DFT results

Formula & Space group & Case & Theory & Result \\
\hline
Ca3InN3 & Cmcm & (001) surface, 12.5 Å film & HSE06 hybrid DFT & average nearest-neighbour interatomic distance 2.195 Å; slab thickness between the outermost nuclei 10.46 Å; shortest interatomic contact 2.082 Å \\
GaTaO4 & C2/m & (100) surface, 12.0 Å film & HSE06 hybrid DFT & computed E$_{g}$ (direct) 3.479 eV \\